DFT results

rhombohedral ordered ScAl0.5Ga1.5 in R-3m, #166 was studied in DFT (LDA) (remark: doubtful: it includes the strain energy of another functional's geometry), where its ΔH_mix relative to ScAl2 (Fd-3m) and ScGa2 (Fd-3m) equals -21.30 meV atom⁻¹.

Within DFT (LDA), orthorhombic AlGaSc in Imma, #74 (remark: doubtful: it includes the strain energy of another functional's geometry) is found to have a ΔH_mix relative to ScAl2 (Fd-3m) and ScGa2 (Fd-3m) of -26.33 meV atom⁻¹.